Calculated properties

r2SCAN run on Zr2Rh25 (space group No. 71), close pair finished: density of states within about 0.4 eV of the Fermi level = 1.193 states/eV per atom
HSE03 run on TaS2 (space group No. 166) finished: density of states within about 0.4 eV of the Fermi level = 0.387 states/eV per atom
HSE06 run on K2AuBr4 (space group No. 123), neutral bromine antisite on the gold site, 28-atom cell finished: density of states within about 0.4 eV of the Fermi level = 0.297 states/eV per atom
r2SCAN+rVV10 run on ordered W0.5Mo0.5RhCo2 (space group No. 38) finished: density of states within about 0.4 eV of the Fermi level = 0.636 states/eV per atom, spin polarisation near the Fermi level = -4.07 %, largest spin moment on one atom = 1.264 μB
HSE06 run on Y3Ru2Ni (space group No. 123), neutral ruthenium vacancy defect, 24-atom cell finished: density of states within about 0.4 eV of the Fermi level = 0.372 states/eV per atom
PBEsol run on ordered Zr0.75Ti0.25N (space group No. 65), neutral interstitial hydrogen, 32-atom cell finished: density of states within about 0.4 eV of the Fermi level = 0.347 states/eV per atom
WC run on Fe3Sn2Ge (space group No. 191) (remark: not the ground state) finished: density of states within about 0.4 eV of the Fermi level = 0.869 states/eV per atom, spin polarisation near the Fermi level = -27.96 %, largest spin moment on one atom = 1.926 μB
PBEsol+SOC run on YSi2 (space group No. 191) finished: density of states within about 0.4 eV of the Fermi level = 0.523 states/eV per atom
PBEsol run on MgRh3B (space group No. 38) finished: density of states within about 0.4 eV of the Fermi level = 0.641 states/eV per atom
HSE06 run on Ta12FeOsRu2 (space group No. 8) finished: density of states within about 0.4 eV of the Fermi level = 0.468 states/eV per atom, energy of mixing from Ta6FeRu and Ta6OsRu in the C2/m structure = 0.414 meV/atom
LDA run on NiAs-type IrSn finished: density of states within about 0.4 eV of the Fermi level = 0.424 states/eV per atom
r2SCAN run on Ta6WC7 (space group No. 12) finished: density of states within about 0.4 eV of the Fermi level = 0.332 states/eV per atom
r2SCAN+D3(BJ) run on Ta5Nb2MoC8 (space group No. 12), scandium-on-tantalum substitution (site 1 of 4), 1 in 10 finished: density of states within about 0.4 eV of the Fermi level = 0.310 states/eV per atom
HSE06 run on TiWP2 (space group No. 164), neutral titanium interstitial, 36-atom cell finished: density of states within about 0.4 eV of the Fermi level = 0.343 states/eV per atom
r2SCAN run on h-W2N3, niobium-on-tungsten substitution, 1 in 16 finished: density of states within about 0.4 eV of the Fermi level = 0.354 states/eV per atom
PBEsol run on Sc2Hf3NbN6 (space group No. 12), neutral nitrogen vacancy defect (site 1 of 2), 36-atom cell finished: density of states within about 0.4 eV of the Fermi level = 0.274 states/eV per atom
r2SCAN run on auricupride (AuCu3), scandium-on-gold substitution, 1 in 8 finished: density of states within about 0.4 eV of the Fermi level = 0.301 states/eV per atom
HSE06 run on Ni8PtSi3 (space group P1), far pair finished: density of states within about 0.4 eV of the Fermi level = 0.362 states/eV per atom
HSE06 run on Sr2CaAg2 (space group No. 127), lanthanum-on-strontium substitution, 1 in 12 finished: density of states within about 0.4 eV of the Fermi level = 0.612 states/eV per atom
r2SCAN+rVV10 run on Ta3W2Fe (space group P4/mmm), Al substituting for Fe, 1 in 4 finished: density of states within about 0.4 eV of the Fermi level = 0.668 states/eV per atom, spin polarisation near the Fermi level = 10.30 %, net spin moment of the cell = 3.233 μB, largest spin moment on one atom = 2.108 μB
r2SCAN run on Ca2Ir2Al (space group No. 71) finished: density of states within about 0.4 eV of the Fermi level = 0.447 states/eV per atom
PBEsol run on Cu2CdSnSe2Te2 (space group No. 42) (remark: doubtful: the average over energy may be far from the value at the Fermi level itself, and can even change the other way) finished: density of states within about 0.4 eV of the Fermi level = 0.158 states/eV per atom
MN15-L run on SrAg6As2 (space group No. 123), neutral strontium antisite on the silver site (site 3 of 3), 36-atom cell finished: density of states within about 0.4 eV of the Fermi level = 0.319 states/eV per atom
PBEsol run on Y2AgZn3Ga4 (space group P-4m2), In substituting for Zn (4-fold site), 1 in 12 finished: density of states within about 0.4 eV of the Fermi level = 0.329 states/eV per atom